Simulation summary

Task: estimate the GGA-PBE result for Ti2TaPd3Ge3 (Amm2, #38) (under biaxial strain of +3% in the (100) plane, other dimensions fixed).
Answer: D(E) averaged from about 0.2 eV below to about 0.2 eV above E_F 0.594 states/eV per atom, elastic strain energy 29.25 meV per atom and average in-plane stress (σ_xx + σ_yy)/2 (tensile > 0) 9.159 GPa

Task: estimate the LAK result for AgCu2 (P-3m1, #164).
Answer: D(E) averaged from about 0.2 eV below to about 0.2 eV above E_F 0.271 states/eV per atom and ⟨v_F⟩ 12.00 10⁵ m/s

Q: What does GGA-PBE give for AuSi2Sb2 (C2/c, #15)?
A: The D(E) averaged from about 0.2 eV below to about 0.2 eV above E_F is 0.344 states/eV per atom.

Task: estimate the LDA result for MnSiSb2 (P3m1, #156) (under biaxial strain of +3% in the (0001) plane, other dimensions fixed).
Answer: D(E) averaged from about 0.2 eV below to about 0.2 eV above E_F 0.573 states/eV per atom, ⟨v_F⟩ 3.613 10⁵ m/s, spin polarization ratio near the Fermi energy -40.78 %, largest local spin magnetic moment μ_spin 3.293 μ_B, elastic strain energy 12.92 meV per atom and average in-plane stress (σ_xx + σ_yy)/2 (tensile > 0) 2.515 GPa

Task: estimate the GGA-PBE result for AuCu2AsSe3S (Cm, #8) (-1.5% [001] uniaxial strain).
Answer: D(E) averaged from about 0.2 eV below to about 0.2 eV above E_F 0.516 states/eV per atom, elastic strain energy 0.294 meV per atom and uniaxial stress σ (positive in tension) -0.292 GPa

Task: estimate the GGA-PBEsol result for ZrNiSi2 (Pmn21, #31) (under biaxial strain of +0.75% in the (100) plane).
Answer: D(E) averaged from about 0.2 eV below to about 0.2 eV above E_F 0.289 states/eV per atom, elastic strain energy 1.140 meV per atom and average in-plane stress (σ_xx + σ_yy)/2 (tensile > 0) 1.776 GPa

Q: What does r²SCAN give for TaNbV4 (F-43m, #216)?
A: The D(E) averaged from about 0.2 eV below to about 0.2 eV above E_F is 1.510 states/eV per atom.

Task: estimate the GGA-PBEsol result for Ti3Co3Ge2Si (P-6, #174).
Answer: D(E) averaged from about 0.2 eV below to about 0.2 eV above E_F 0.776 states/eV per atom

Task: estimate the GGA-PBE result for Nb2Cu3Ag (R-3m, #166).
Answer: D(E) averaged from about 0.2 eV below to about 0.2 eV above E_F 1.648 states/eV per atom

Task: estimate the r²SCAN result for Ti3SeS2 (Cm, #8) (+1.6% [100] uniaxial strain) (remark: doubtful).
Answer: D(E) averaged from about 0.2 eV below to about 0.2 eV above E_F 0.158 states/eV per atom

Task: estimate the r²SCAN result for Pb2Si3 (C2/m, #12).
Answer: D(E) averaged from about 0.2 eV below to about 0.2 eV above E_F 0.066 states/eV per atom

Q: What does r²SCAN give for Li2TiTa (Pmm2, #25) (in the Li2ScTa lattice)?
A: The D(E) averaged from about 0.2 eV below to about 0.2 eV above E_F is 0.657 states/eV per atom and the ⟨v_F⟩ is 3.685 10⁵ m/s.

Q: What does GGA-PBEsol give for calcium disilicide (I41/amd, #141) (in the LaSi2 lattice)?
A: The D(E) averaged from about 0.2 eV below to about 0.2 eV above E_F is 0.283 states/eV per atom, the ħω_p (directional average) is 4.019 eV, the in-plane Drude plasma frequency is 4.405 eV, the c-axis Drude plasma frequency is 3.108 eV, the orientation-averaged ρλ product is 21.50 10⁻¹⁶ Ω m² and the ab-plane ρ × λ is 18.59 10⁻¹⁶ Ω m².

Q: What does AM05 give for GaAl2 (I4/mmm, #139) (-0.8% [100] uniaxial strain) (remark: doubtful: the k-mesh, or the interpolation on it, may be too coarse)?
A: The D(E) averaged from about 0.2 eV below to about 0.2 eV above E_F is 0.346 states/eV per atom and the ⟨v_F⟩ is 13.22 10⁵ m/s.

Task: estimate the LDA result for SrLa2FeO6 (R-3, #148).
Answer: D(E) averaged from about 0.2 eV below to about 0.2 eV above E_F 0.565 states/eV per atom, spin polarization ratio near the Fermi energy -100 % and largest local spin magnetic moment μ_spin 1.617 μ_B

Task: estimate the GGA-PBE result for La2FeCoSi2 (P-4m2) (-1.5% biaxial strain in the (100) plane).
Answer: D(E) averaged from about 0.2 eV below to about 0.2 eV above E_F 0.510 states/eV per atom

Task: estimate the AM05 result for Pb3C2Ge (P3m1, #156).
Answer: D(E) averaged from about 0.2 eV below to about 0.2 eV above E_F 0.224 states/eV per atom

Task: estimate the GGA-PBE result for GeSiCSn (P-4m2, #115).
Answer: D(E) averaged from about 0.2 eV below to about 0.2 eV above E_F 0.214 states/eV per atom

Task: estimate the GGA-PBE result for AgCu5Sn2 (Pm, #6) (under biaxial strain of +2% in the (010) plane).
Answer: D(E) averaged from about 0.2 eV below to about 0.2 eV above E_F 0.280 states/eV per atom

Task: estimate the GGA-PBEsol result for NbWCN (Pmm2) (-4.5% biaxial strain in the (010) plane).
Answer: D(E) averaged from about 0.2 eV below to about 0.2 eV above E_F 0.134 states/eV per atom, elastic strain energy 116.5 meV per atom and average in-plane stress (σ_xx + σ_yy)/2 (tensile > 0) -40.43 GPa

Task: estimate the GGA-PBEsol result for TaW (P4/mmm, #123).
Answer: D(E) averaged from about 0.2 eV below to about 0.2 eV above E_F 0.712 states/eV per atom and ⟨v_F⟩ 6.663 10⁵ m/s

Q: What does LDA give for Sn2SSe2Te (P3m1, #156)?
A: The D(E) averaged from about 0.2 eV below to about 0.2 eV above E_F is 0.560 states/eV per atom.

Q: What does GGA-PBE give for IrCo2 (C2/c, #15) (under biaxial strain of -0.75% in the (001) plane) (remark: doubtful)?
A: The D(E) averaged from about 0.2 eV below to about 0.2 eV above E_F is 1.357 states/eV per atom.

Q: What does BLYP give for HfTiSi2 (P21/m, #11) (uniaxial [010] strain of +2%, laterally clamped)?
A: The D(E) averaged from about 0.2 eV below to about 0.2 eV above E_F is 0.263 states/eV per atom.